With r²SCAN, we obtain for Sr2(CN2)Br2 in No. 12 a VB1–VB2 splitting of 0.06 eV.